## corundum-type In$_{2}$O$_{3}$ (R-3c)
HSE06@PBE results
calculated smallest valence-to-conduction band gap at the same k-point: 2.417 eV
experimental value: In2O3 (Ia-3): band gap 2.6 eV

## SrH2 (Fm-3m)
GW (G0W0 from LDA) results
calculated smallest valence-to-conduction band gap at the same k-point: 4.767 eV

## ZnO
GW (G0W0 from PBE) results
calculated smallest valence-to-conduction band gap at the same k-point: 1.886 eV
experimental value: band gap 3.34 eV

## BaSrHfTiO$_{6}$ (Pmmm), -0.5% biaxial strain parallel to (001)
rev-vdW-DF2 results
calculated smallest valence-to-conduction band gap at the same k-point: 2.408 eV